We ran r²SCAN+rVV10 on a free-standing (001) film of 2 cation layers cut from polar orthorhombic (Pca21) HfO2 (polar axis c, with 2 × (O replaced by 2 F) on each face per 26 Å² cell, faces named by its polarization as cut) (remark: not checked against measurements; the film left that phase as it relaxed, and what it became depends on the search) and found that its excess stress per face along the cell's 5.01 Å edge (positive if tensile) is -0.49 N/m, its excess stress per face perpendicular to the cell's 5.01 Å edge (positive if tensile) is -1.60 N/m and its magnitude of the shear excess stress per face along the cell's 5.01 Å edge is 0.01 N/m.
We ran r²SCAN on one H2O molecule incorporated in a-InGaZnO4 (intact or as two OH groups) (charge 0, as two hydroxyls, with O bonded to Ga at 1.96 Å, Zn at 2.12 Å, In at 2.40 Å, and O bonded to Ga at 1.98 Å, Zn at 1.99 Å) (remark: a learned potential made the glass) and found that its highest harmonic wavenumber of the defect's atoms, with the host held is 3203 cm-1 and its mean Bader charge of that O is -1.29 e.
We ran HSE on a Si vacancy near the pseudomorphic Si0.5Ge0.5/Si(001) interface (2.1 Å into Si0.5Ge0.5 from interface no. 1, site having 2 Ge and 2 Si atoms as bonding partners) (remark: one site in one model; shallow levels aren't counted; a nearby site is lower; a lower state of another sort isn't counted) and found that its stable charge with the Fermi level at the VBM of Si0.5Ge0.5 is 0.00 e and its stable charge with the Fermi level at the CBM of Si0.5Ge0.5 is -2 e.
We ran DD-RSH-CAM on boron replacing nitrogen in ordered In0.125Al0.875N (Cm, #8) (ordered-alloy cell, site 2a, Al coordination number 4, mean interatomic distance to these Al atoms 1.94 Å) and found that its transition level above valence band (+4/+1) is 1.92 eV, its transition level below conduction band (+4/+1) is 3.31 eV, its transition level above valence band (+1/0) is 2.36 eV, its transition level below conduction band (+1/0) is 2.87 eV, its transition level above valence band (0/-1) is 3.11 eV and its transition level below conduction band (0/-1) is 2.11 eV.
We ran LAK on r²SCAN geometries on germanium (space group Fd-3m) with a substitutional bismuth concentration of 1.4×10²¹ atoms/cm³ (3.12 at.%) (neutral dopants on a regular lattice, r2SCAN cell of the dopant-free crystal, SOC off, L valley used for the CBM) (remark: not checked against measurements) and found that its shift on doping of the lowest level into which the conduction band edge splits is -0.365 eV, its spectral weight of the lowest level into which the conduction band edge splits is 23 %, its shift on doping of the second-lowest level into which the conduction band edge splits is -0.062 eV and its spectral weight of the second-lowest level into which the conduction band edge splits is 72 %.
We ran PBE0-D3(BJ)//ωB97X-D3(BJ) on the dissociation of gaseous CF3CH=CHF into CF3CCHF and H (parent molecule: (E)-1,3,3,3-tetrafluoropropene) (remark: not checked against measurements) and found that its bond dissociation energy at 0 K is 4.83 eV.
We ran transition-state theory on optB88-vdW//r²SCAN+rVV10 (no better than guessing on published processes) on the initial uptake of bis(ethylcyclopentadienyl)ruthenium after the inhibitor benzenethiol (100 Pa; a layer with a one-molecule gap in each cell wherever it stays) on bare Ru(0001) versus methylated amorphous SiO2 (a model of SiOCH), with 2.8 Si-CH3 and 1.4 OH per nm² (precursor at 10 Pa) (remark: r2SCAN+rVV10 missed its lab check on sticking probabilities; first steps on ideal surfaces, not a film's selectivity; one patch of a glass that a learned potential made; the slab may have a lower form; this approach missed its lab check on selectivity; uptake on Ru(0001) may be too high; uptake on SiOCH may be too high) and found that its log10 of the uptake rate on Ru(0001) over that on SiOCH (250 °C) is 14.6 and its log10 of the uptake rate on Ru(0001) over that on SiOCH (350 °C) is 11.9.
When dissociative electron capture by gaseous RuI2(CO) to give RuI(CO)⁻ and atomic iodine is calculated with CCSD(T)//ωB97X-D3(BJ) (remark: not checked against measurements), the thermochemical threshold energy at 0 K is -0.28 eV.
When the reaction AlH2(EtCp)* → AlH2* + (EtCp)* on Al/Co-terminated CoAl(110) is calculated with rev-vdW-DF2 (remark: this method missed its lab check; the saddle has no imaginary mode on a rigid slab), the activation barrier from the adsorbed reactant is 0.61 eV and the energy of the transition state relative to the gas-phase reactant is -3.33 eV.
We ran r²SCAN on sulfur replacing silicon in zincblende Si0.5Ge0.5 (F-43m, #216) (ordered alloy, lowest-energy configuration for each charge state) (remark: not checked against measurements) and found that its isotropic principal value of the elastic dipole (positive if it expands the crystal) (charge +1, Fermi level at the valence band top) is 2.5 eV.
We ran scalar-relativistic MP2 on the Sn–Sb pair (neutral atoms, isolated) (lowest potential curve found, separated-atom asymptote set to zero) (remark: not checked against measurements) and found that its interaction energy (0.9 Å apart) is 467.2 eV, its interaction energy (1 Å apart) is 295.9 eV, its interaction energy (1.1 Å apart) is 187.5 eV, its interaction energy (1.2 Å apart) is 119.8 eV, its interaction energy (1.3 Å apart) is 77.37 eV and its interaction energy (1.4 Å apart) is 50.34 eV.
We ran r²SCAN on In replacing Ru at the I2 fault, (0001) plane, in Ru (P63/mmc, #194) (remark: not checked against measurements; the reference site may not be converged) and found that its segregation energy (on the site nearest the fault plane, negative if bound) is -0.831 eV.